DFT results

According to PBEsol, the (100) surface of VO2 (space group I4/m) (10.0 Å film) has a net magnetization of 0.3 Bohr magnetons per atom.
At the PBEsol level, the (110) surface of NbCr (space group Pm-3m) (6.5 Å film) shows a net magnetization of 0.5 Bohr magnetons per atom.
At the r2SCAN level, a (1 0 0)-oriented surface of Fe2 Mn1 Ni3 (space group C2/m, monoclinic) (film thickness 11.1 Å) shows a net magnetization of 2.0 Bohr magnetons per atom.
At the r2SCAN level, the (11-20) surface of FeCo4Ni3 (space group R3m) (6.1 Å film) shows a net magnetization of 1.6 Bohr magnetons per atom.